Compound, Space group, Case, Method, Remark, γ_surf [J/m^2]
triclinic Bi1 Li2 Te3, P-1, (0 1 0) slab, r2SCAN, -, 0.25
Al11O15N, Cm, (010) surface, r2SCAN+rVV10, -, 2.15
rhombohedral Br1 Ca2 N1, R-3m, (0001) slab, r2SCAN+rVV10, may be polar, 1.55
orthorhombic Li1 O3 Pb1 Rb1, Cmcm, (1 1 0) slab, r2SCAN+rVV10, -, 0.41